Calculated properties

With transition-state theory on optB88-vdW//r2SCAN+rVV10, we obtain for the reaction MoCl5 → MoCl4* + Cl* at a full inhibitor layer of benzoic acid (bound by PhCOOH → C7H5O2* + ½ H2; 5.6 per nm²) on bare TiN(100) (1.78 nm² cell, gas at 10 Pa) (remark: not checked against measurements; a surface atom is drawn up, over an unknown barrier; each molecule is taken to wait as the bound ion; from a constrained structure, not a true saddle; with estimated vibrations) a log10 of the reactive uptake coefficient at 400 °C of -39.0.
With transition-state theory on rev-vdW-DF2//r2SCAN+rVV10, we obtain for H2 adsorbed on amorphous HfO2 with 6.7 OH per nm², carrying the product of Ru(tmm)(CO)3 → Ru(tmm)(CO)2* + CO (1.19 nm² cell) (remark: not checked against measurements; one patch of a glass that a learned potential made) a k_B T² d ln k_des/dT for molecular desorption at 250 °C of 0.03 eV, a log10 k_des (k_des in s⁻¹) for desorption of the intact molecule at 150 °C of 12.7, a log10 k_des (k_des in s⁻¹) for desorption of the intact molecule at 250 °C of 12.8, a log10 k_des (k_des in s⁻¹) for desorption of the intact molecule at 350 °C of 12.8 and a log10 k_des (k_des in s⁻¹) for desorption of the intact molecule at 450 °C of 12.8.
Calculations on the reaction AlH3(NMe3) → AlH3* + NMe3 (AlH3(NMe3) = trihydrido(trimethylamine)aluminium) at a full inhibitor layer of (dimethylamino)trimethylsilane (bound by SiMe3(NMe2) + H* → SiC3H9* + C2H7N; 2.8 per nm²), less one molecule per cell, on a-SiO2 (4.1 OH/nm²) (10 Pa gas pressure, 1.45 nm² cell) with transition-state theory on r2SCAN+rVV10 (remark: not checked against measurements; from a constrained structure, not a true saddle; one patch of a glass that a learned potential made; the products lie above the transition state; the slab has a lower form; with estimated vibrations) yield an E_a(from adsorbed state, 250 °C) in the Arrhenius rate law of 0.51 eV, a log10 of the prefactor of the reaction from the adsorbed state in s⁻¹ at 250 °C of 12.7, a decadic logarithm of the rate coefficient in s⁻¹ for reaction out of the adsorbed state at 250 °C of 7.8 and a log10 of the reactive uptake coefficient at 250 °C of -5.2.
With r2SCAN+rVV10, we obtain for SiH3(NSi2H6) adsorbed on a full inhibitor layer of aniline (bound by aniline → C6H6N* + ½ H2; 2.7 per nm²), less one molecule per cell, on bare (110) face of tungsten (slab cell with a surface area of 1.48 nm²) (remark: not checked against measurements) a ΔE_ads for the molecularly adsorbed state (negative = stable) of -3.78 eV.
With r2SCAN+rVV10, we obtain for hydridodimethylaluminium adsorbed on bare Ru(0001) (1.01 nm² cell) an adsorption-induced change in cell dipole moment, positive with the positive end outward of 0.45 e Å, a Φ(with adsorbate) − Φ(without adsorbate) of -0.84 eV, a ZPVE contribution to the adsorption energy of 0.01 eV and a harmonic adsorption entropy at 250 °C and 1 bar of -202 J/(mol K).